Simulation summary

CsYbS2 (R-3m) | r2SCAN+rVV10 (remark: may be too low, without LO-TO splitting) | highest phonon frequency: 270 cm-1
Ba2MgSnS5 (Cmc21) | r2SCAN+rVV10 | highest phonon frequency: 385 cm-1 | mean phonon frequency: 178 cm-1 | Debye temperature of the mean phonon frequency: 341 K | widest phonon gap: 10 cm-1 | zero point energy: 33.1 meV/atom | isochoric specific heat at 298 K: 0.360 J/(g K)
Zr6FeTe2 (P-62m) | r2SCAN | highest phonon frequency: 248 cm-1 | mean phonon frequency: 148 cm-1 | Debye temperature of the mean phonon frequency: 283 K | widest phonon gap: 0 cm-1 | zero point energy: 27.5 meV/atom | isochoric specific heat at 298 K: 0.250 J/(g K)
BaAl4O7 (Pmn2_1, orthorhombic) | r2SCAN | highest phonon frequency: 979 cm-1 | highest longitudinal phonon frequency at gamma: 979 cm-1 | mean phonon frequency: 451 cm-1 | Debye temperature of the mean phonon frequency: 866 K | widest phonon gap: 46 cm-1 | zero point energy: 84.0 meV/atom
NaPrTe2 (Fd-3m, cubic) | r2SCAN+rVV10 | highest phonon frequency: 177 cm-1 | highest longitudinal phonon frequency at gamma: 177 cm-1 | mean phonon frequency: 103 cm-1 | Debye temperature of the mean phonon frequency: 197 K | widest phonon gap: 0 cm-1 | zero point energy: 19.1 meV/atom
VB2O4 (C2/c, monoclinic) | r2SCAN+U | highest phonon frequency: 1216 cm-1 | highest longitudinal phonon frequency at gamma: 1200 cm-1 | mean phonon frequency: 619 cm-1 | Debye temperature of the mean phonon frequency: 1188 K | widest phonon gap: 0 cm-1 | zero point energy: 115.2 meV/atom
Ba3Ir2H12 (P-3m1, trigonal) | r2SCAN | highest phonon frequency: 2059 cm-1 | mean phonon frequency: 812 cm-1 | Debye temperature of the mean phonon frequency: 1558 K | widest phonon gap: 680 cm-1 | zero point energy: 151.0 meV/atom | isochoric specific heat at 298 K: 0.251 J/(g K)
ZnGaAlSe4 (I-4, tetragonal) | r2SCAN | highest phonon frequency: 382 cm-1 | highest longitudinal phonon frequency at gamma: 382 cm-1 | mean phonon frequency: 178 cm-1 | Debye temperature of the mean phonon frequency: 341 K | widest phonon gap: 54 cm-1 | zero point energy: 33.1 meV/atom
NiBO3 (R-3c, rhombohedral) | r2SCAN+U (remark: has imaginary modes; may be too low, without LO-TO splitting) | highest phonon frequency: 1226 cm-1
CaIr2O6 (P-31m, trigonal) | r2SCAN | highest phonon frequency: 683 cm-1 | mean phonon frequency: 371 cm-1 | Debye temperature of the mean phonon frequency: 711 K | widest phonon gap: 70 cm-1 | zero point energy: 68.9 meV/atom | isochoric specific heat at 298 K: 0.323 J/(g K)
LiInS2 (Pna21) | r2SCAN | highest phonon frequency: 410 cm-1 | highest longitudinal phonon frequency at gamma: 410 cm-1 | mean phonon frequency: 231 cm-1 | Debye temperature of the mean phonon frequency: 443 K | widest phonon gap: 55 cm-1 | zero point energy: 43.0 meV/atom
Lu2O3 (Ia-3) | r2SCAN | highest phonon frequency: 623 cm-1 | highest longitudinal phonon frequency at gamma: 617 cm-1 | mean phonon frequency: 313 cm-1 | Debye temperature of the mean phonon frequency: 600 K | widest phonon gap: 63 cm-1 | zero point energy: 58.2 meV/atom [experimental value: Debye temperature 376.1 K (Mn2O3 type, polycrystal, 293 K, from elastic constants, 96% dense)]
Ba5Y8Zn4O21 (I4/m, tetragonal) | r2SCAN | highest phonon frequency: 607 cm-1 | highest longitudinal phonon frequency at gamma: 599 cm-1 | mean phonon frequency: 277 cm-1 | Debye temperature of the mean phonon frequency: 532 K | widest phonon gap: 0 cm-1 | zero point energy: 51.6 meV/atom
Mg6PdO8 (Fm-3m, cubic) | r2SCAN | highest phonon frequency: 690 cm-1 | highest longitudinal phonon frequency at gamma: 690 cm-1 | mean phonon frequency: 399 cm-1 | Debye temperature of the mean phonon frequency: 765 K | widest phonon gap: 0 cm-1 | zero point energy: 74.2 meV/atom
lithium dysprosium double tungstate (LiDyW2O8) (P2/c, monoclinic) | r2SCAN (remark: has imaginary modes) | highest phonon frequency: 934 cm-1 | highest longitudinal phonon frequency at gamma: 934 cm-1
BaAl2Se4 (Cccm, orthorhombic) | r2SCAN+rVV10 | highest phonon frequency: 443 cm-1 | mean phonon frequency: 182 cm-1 | Debye temperature of the mean phonon frequency: 349 K | widest phonon gap: 82 cm-1 | zero point energy: 33.8 meV/atom | isochoric specific heat at 298 K: 0.316 J/(g K)